DFT-r2SCAN run on Cs2Ba2PAs in No. 99 finished: enthalpy of formation = -0.9 eV/atom